| formula | space group | case | functional | remark | ⁹¹Zr isotropic hyperfine coupling constant [MHz] |
|---|---|---|---|---|---|
| monoclinic ZrO2 | P21/c | Cl on O's site next to F on O's site, charge -1, spin 1/2, on the O site with 3 Zr at a mean 2.09 Å and the O site with 3 Zr at a mean 2.09 Å, about C1 symmetry, nucleus: Zr with 6 O at 2.09 to 2.37 Å and 1 Cl at 2.49 Å, with the most spin | HSE06 | hardly checked against measurements for such a metal; this charge is never the stable one; much of the isotropic part may be the PAW potential's error; the isotropic part is numerically unsure by about 3 MHz; the orbital term is left out, and may be large; the isotropic part lacks core polarization | 52.4 |
| HfZrO₄ (hafnium zirconium oxide) | Pc | (Hᵢ + Y_Hf) complex, polar orthorhombic phase, Hf and Zr in alternate (001) planes, charge -1, spin 1/2, about C1 symmetry, nucleus: Zr with 7 O at 2.03 to 2.30 Å, 3.55 Å from the atom with the most spin | HSE06 | hardly checked against measurements for such a metal; this charge is never the stable one; much of the isotropic part may be the PAW potential's error; the isotropic part is numerically unsure by about 3 MHz; the orbital term is left out, and may be large; the isotropic part lacks core polarization | -11.8 |
| zircon (ZrSiO₄) | - | (v_O + N_O) complex, charge 0, spin 1/2, about Cs symmetry, nucleus: Zr with 7 O at 2.06 to 2.24 Å, 3.76 Å from the atom with the most spin | DD-PBE0 on HSE06 geometries | this charge is never the stable one; the isotropic part is numerically unsure by about 3 MHz; the isotropic part lacks core polarization | -22.3 |